formula, symmetry, method, result
triclinic NaEu(C2O4)(SO3)·3H2O, P-1, r2SCAN+rVV10, electric field gradient (EFG) Vzz at sodium nuclei -0.89 ×10²¹ V/m²; Na quadrupolar asymmetry parameter ηQ 0.85; abs(CQ) for Na 2.24 MHz; highest pure quadrupole resonance frequency of sodium 1.25 MHz; electric field gradient (EFG) Vzz at sulfur nuclei -20.4 ×10²¹ V/m²; S quadrupolar asymmetry parameter ηQ 0.08
orthorhombic PaNiTlS3, Cmcm, r2SCAN, electric field gradient (EFG) Vzz at thallium nuclei 3.72 ×10²¹ V/m²; Tl quadrupolar asymmetry parameter ηQ 0.95; electric field gradient (EFG) Vzz at nickel nuclei 1.87 ×10²¹ V/m²; Ni quadrupolar asymmetry parameter ηQ 0.14; abs(CQ) for Ni 7.34 MHz; highest pure quadrupole resonance frequency of nickel 3.68 MHz
Rh5In4Sn, P4/mmm, r2SCAN, electric field gradient (EFG) Vzz at tin nuclei -6.31 ×10²¹ V/m²; Sn quadrupolar asymmetry parameter ηQ 0.00
orthorhombic Ga2PdMgCa, Imm2, r2SCAN, electric field gradient (EFG) Vzz at calcium nuclei 2.14 ×10²¹ V/m²; Ca quadrupolar asymmetry parameter ηQ 0.24; abs(CQ) for Ca 2.11 MHz; highest pure quadrupole resonance frequency of calcium 0.449 MHz; electric field gradient (EFG) Vzz at magnesium nuclei -0.36 ×10²¹ V/m²; Mg quadrupolar asymmetry parameter ηQ 0.81